Calculated properties

At the PBEsol on HSE06 geometries level, the model's 15 Hf atoms bonded to seven O in the amorphous HfO2 in a stack of HfO2/SiO2 on Si(001) (model 2) (remark: atoms' shifts narrowly missed their lab check; one small model of the interface; the frozen core made Hf's shifts 21% too large in test molecules) shows an average initial-state binding-energy shift ΔE_B of the Hf 4f level from its mean in the interior of the amorphous HfO2 of 0.26 eV, a min ΔE_B(Hf 4f, initial state) relative to the amorphous HfO2 interior mean of -0.21 eV and a max initial-state ΔE_B(Hf 4f) relative to the average E_B inside the amorphous HfO2 of 0.87 eV.
At the PBEsol on HSE06 geometries level, the model's 2 Hf atoms bonded to eight O in the amorphous HfO2 in a stack of amorphous HfO2 film on amorphous SiO2 (remark: atoms' shifts narrowly missed their lab check; one small model of the interface; the frozen core made Hf's shifts 21% too large in test molecules) shows an average initial-state binding-energy shift ΔE_B of the Hf 4f level from its mean in the interior of the amorphous HfO2 of 0.39 eV, a min ΔE_B(Hf 4f, initial state) relative to the amorphous HfO2 interior mean of 0.29 eV and a max initial-state ΔE_B(Hf 4f) relative to the average E_B inside the amorphous HfO2 of 0.49 eV.
At the PBEsol on HSE06 geometries level, the model's 2 Hf atoms bonded to five O in the amorphous HfO2 in a stack of HfO2 on indium-terminated (001) InAs (remark: atoms' shifts narrowly missed their lab check; one small model of the interface; the frozen core made Hf's shifts 21% too large in test molecules) shows an average initial-state binding-energy shift ΔE_B of the Hf 4f level from its mean in the interior of the amorphous HfO2 of -0.32 eV, a min ΔE_B(Hf 4f, initial state) relative to the amorphous HfO2 interior mean of -0.43 eV and a max initial-state ΔE_B(Hf 4f) relative to the average E_B inside the amorphous HfO2 of -0.20 eV.
According to PBEsol on HSE06 geometries, the model's 3 Hf atoms bonded to eight O in the amorphous HfO2 in a stack of HfO2 on indium-terminated (001) InP (remark: atoms' shifts narrowly missed their lab check; one small model of the interface; the frozen core made Hf's shifts 21% too large in test molecules) has an average initial-state binding-energy shift ΔE_B of the Hf 4f level from its mean in the interior of the amorphous HfO2 of 0.01 eV, a min ΔE_B(Hf 4f, initial state) relative to the amorphous HfO2 interior mean of 0.00 eV and a max initial-state ΔE_B(Hf 4f) relative to the average E_B inside the amorphous HfO2 of 0.02 eV.
At the PBEsol on r2SCAN geometries level, the model's 2 Hf atoms bonded to six O and one N in the amorphous HfO2 in a stack of TaN(001)/a-HfO2/TaN(001) stack with 4.8 extra O atoms per nm² (remark: atoms' shifts narrowly missed their lab check; one small model of the interface; the stack has a lower, rebuilt form; the shift's zero is unsure by a few tenths of an eV; the frozen core made Hf's shifts 21% too large in test molecules) shows a mean initial-state ΔE_B(Hf 4f) relative to the mean E_B at 3–5.5 Å from the metal in amorphous HfO2 of -0.19 eV, a minimum Hf 4f initial-state CLS with respect to the average line position 3–5.5 Å from the metal in a-HfO2 of -0.41 eV and a highest Hf 4f binding energy shift in the initial-state approximation, relative to the average binding energy in amorphous HfO2 at 3–5.5 Å from the metal of 0.03 eV.
At the PBEsol on HSE06 geometries level, the model's 16 Hf atoms bonded to seven O in the amorphous HfO2 in a stack of (0001) GaN capped with HfO2 (remark: atoms' shifts narrowly missed their lab check; one small model of the interface; the frozen core made Hf's shifts 21% too large in test molecules) shows an average initial-state binding-energy shift ΔE_B of the Hf 4f level from its mean in the interior of the amorphous HfO2 of 0.05 eV, a min ΔE_B(Hf 4f, initial state) relative to the amorphous HfO2 interior mean of -0.60 eV and a max initial-state ΔE_B(Hf 4f) relative to the average E_B inside the amorphous HfO2 of 0.76 eV.
According to PBEsol on r2SCAN geometries, the model's 32 Hf atoms bonded to seven O in the monoclinic HfO2(001) in a stack of TaC(001)/m-HfO2(001)/TaC(001) stack (remark: atoms' shifts narrowly missed their lab check; one small model of the interface; the shift's zero is unsure by a few tenths of an eV; the frozen core made Hf's shifts 21% too large in test molecules) has a mean Hf 4f binding energy shift in the initial-state approximation with respect to the average line position in monoclinic HfO2(001) at 3 to 5.5 Å from the metal of 0.40 eV, a minimum initial-state Hf 4f core-level shift relative to the mean line position 3 to 5.5 Å from the metal in monoclinic HfO2(001) of 0.08 eV and a maximum initial-state Hf 4f core-level shift relative to the mean line in monoclinic HfO2(001) at 3 to 5.5 Å from the metal of 0.65 eV.
According to PBEsol on r2SCAN geometries, the model's 12 Hf atoms bonded to six O in the monoclinic HfO2(001) in a stack of Ti3AlC(001)/m-HfO2(001)/Ti3AlC(001) stack (remark: atoms' shifts narrowly missed their lab check; one small model of the interface; the stack's own moments are left out; the shift's zero is unsure by a few tenths of an eV; the frozen core made Hf's shifts 21% too large in test molecules) has a mean Hf 4f binding energy shift in the initial-state approximation with respect to the average line position in monoclinic HfO2(001) at 3 to 5.5 Å from the metal of -0.18 eV, a minimum initial-state Hf 4f core-level shift relative to the mean line position 3 to 5.5 Å from the metal in monoclinic HfO2(001) of -0.35 eV and a maximum initial-state Hf 4f core-level shift relative to the mean line in monoclinic HfO2(001) at 3 to 5.5 Å from the metal of -0.07 eV.